{"formula": "Ga6AlSb7", "sg": "R3", "case": "neutral Al-on-Ga antisite (site 2 of 2), 28-atom cell", "xc": "LAK", "calculated largest energy gap near the Fermi level [eV]": 0.936, "calculated HOMO-LUMO energy gap ΔEHL [eV]": 0.936}
{"formula": "tetragonal FrAuCl3 (francium gold chloride)", "sg": "#139", "case": "Ni_Au center (4-fold site), substitution level 1/8", "xc": "DFT (PBEsol)", "remark": "doubtful", "calculated largest energy gap near the Fermi level [eV]": 0.469}
{"formula": "orthorhombic Cd3 Mg2 Se2 Te3", "sg": "#44", "xc": "HSE06 hybrid DFT", "calculated largest energy gap near the Fermi level [eV]": 1.898, "calculated HOMO-LUMO energy gap ΔEHL [eV]": 1.898}
{"formula": "cubic ZrRhSb (zirconium rhodium antimonide)", "sg": "#216", "xc": "DFT (PBEsol)", "calculated largest energy gap near the Fermi level [eV]": 1.223, "calculated HOMO-LUMO energy gap ΔEHL [eV]": 1.223}
{"formula": "wolframite-type InVO4", "sg": "P2/c", "case": "Fe substituting for V, 1 in 4", "xc": "PBE0", "calculated largest energy gap near the Fermi level [eV]": 3.245, "calculated HOMO-LUMO energy gap ΔEHL [eV]": 3.245, "net magnetic moment of the simulation cell (spin only) [μB]": 3, "maximum local spin moment [μB]": 2.572}
{"formula": "tetragonal Cs4 H1 I1 Te1", "sg": "#107", "xc": "HSE06 hybrid DFT", "calculated largest energy gap near the Fermi level [eV]": 2.790, "calculated HOMO-LUMO energy gap ΔEHL [eV]": 2.790}
{"formula": "rhombohedral Y2Sc2GaN5 (yttrium scandium gallium nitride)", "sg": "#160", "xc": "r2SCAN+D3(BJ)", "calculated largest energy gap near the Fermi level [eV]": 0.746, "calculated HOMO-LUMO energy gap ΔEHL [eV]": 0.746}
{"formula": "monoclinic Ag2 Ba1 S1 Si1 Te3", "sg": "#8", "case": "Ge_Si center, substitution level 1/4", "xc": "r2SCAN0", "calculated largest energy gap near the Fermi level [eV]": 2.100, "calculated HOMO-LUMO energy gap ΔEHL [eV]": 2.100}
{"formula": "CsBeBr3", "sg": "C2/m", "xc": "r2SCAN meta-GGA", "calculated largest energy gap near the Fermi level [eV]": 5.519, "calculated HOMO-LUMO energy gap ΔEHL [eV]": 5.519}
{"formula": "Sr2RuAlO6", "sg": "Fm-3m", "case": "Na substituting for Sr, 1 in 8", "xc": "r2SCAN meta-GGA", "remark": "not the ground state", "calculated largest energy gap near the Fermi level [eV]": 0.347, "calculated HOMO-LUMO energy gap ΔEHL [eV]": 0.000}
{"formula": "beta-PbO", "sg": "#57", "case": "Pd_Pb center, substitution level 1/16", "xc": "DD-RSH-CAM", "calculated largest energy gap near the Fermi level [eV]": 3.102, "calculated HOMO-LUMO energy gap ΔEHL [eV]": 3.102, "measured": "undoped PbO (β-PbO massicot, orthorhombic, Pbcm): band gap 2.7 eV"}
{"formula": "rhombohedral Al1 B1 N2", "sg": "#160", "case": "B_Al[0] center, 52 atoms per supercell", "xc": "HSE06 hybrid DFT", "calculated largest energy gap near the Fermi level [eV]": 4.513, "calculated HOMO-LUMO energy gap ΔEHL [eV]": 4.513}
{"formula": "triclinic Cd1 P1 Sb1 Sn1", "sg": "#1", "case": "Pb_Sn center, substitution level 1/10", "xc": "HSE06 hybrid DFT", "calculated largest energy gap near the Fermi level [eV]": 0.526, "calculated HOMO-LUMO energy gap ΔEHL [eV]": 0.526}
{"formula": "orthorhombic Br9 Cs5 Nb2 S4", "sg": "#71", "case": "V_Br[0] center (site 3 of 3), 40 atoms per supercell", "xc": "DD-RSH-CAM", "remark": "doubtful", "calculated largest energy gap near the Fermi level [eV]": 3.480}
{"formula": "B1 SrO", "xc": "DD-r2SCANH", "calculated largest energy gap near the Fermi level [eV]": 5.866, "calculated HOMO-LUMO energy gap ΔEHL [eV]": 5.866, "measured": "band gap 5.8 eV"}
{"formula": "HgZn2SSe2", "sg": "Cm", "xc": "r2SCAN+D3(BJ)", "calculated largest energy gap near the Fermi level [eV]": 0.938, "calculated HOMO-LUMO energy gap ΔEHL [eV]": 0.938}
{"formula": "rhombohedral Al2S3 (aluminum sulfide)", "sg": "#148", "xc": "HSE06 hybrid DFT", "calculated largest energy gap near the Fermi level [eV]": 3.198, "calculated HOMO-LUMO energy gap ΔEHL [eV]": 3.198, "measured": "Al2S3 (wurtzite): band gap 4.1 eV (298 K)"}
{"formula": "rhombohedral RbBiF6 (rubidium bismuth fluoride)", "sg": "#148", "xc": "AM05", "remark": "doubtful", "calculated largest energy gap near the Fermi level [eV]": 4.886}
{"formula": "Mg2InSbN4", "sg": "Pmn21", "xc": "DSH", "calculated largest energy gap near the Fermi level [eV]": 2.711, "calculated HOMO-LUMO energy gap ΔEHL [eV]": 2.711}
{"formula": "alpha-Al2O3", "sg": "#167", "case": "P_Al center, substitution level 1/16", "xc": "HSE06 hybrid DFT", "calculated largest energy gap near the Fermi level [eV]": 4.861, "calculated HOMO-LUMO energy gap ΔEHL [eV]": 4.861, "measured": "undoped Al2O3 (α, R-3c): band gap 8.8 eV (direct)"}
{"formula": "monoclinic CaZn3F8 (calcium zinc fluoride)", "sg": "#8", "xc": "HSE06 hybrid DFT", "calculated largest energy gap near the Fermi level [eV]": 6.397, "calculated HOMO-LUMO energy gap ΔEHL [eV]": 6.397}
{"formula": "triclinic Cr1 O5 P1 Zn1", "sg": "#2", "xc": "r2SCAN+rVV10", "calculated largest energy gap near the Fermi level [eV]": 2.212, "calculated HOMO-LUMO energy gap ΔEHL [eV]": 2.212}
{"formula": "monoclinic CsIn5S8 (cesium indium sulfide)", "sg": "#12", "case": "Cl_S center (site 3 of 4), 4.17% Cl substitution", "xc": "DFT (PBEsol)", "calculated largest energy gap near the Fermi level [eV]": 1.310, "calculated HOMO-LUMO energy gap ΔEHL [eV]": 0.000}
{"formula": "trigonal ordered Cd0.125Zn0.875Te", "sg": "#156", "xc": "HISS", "calculated largest energy gap near the Fermi level [eV]": 2.248, "calculated HOMO-LUMO energy gap ΔEHL [eV]": 2.248}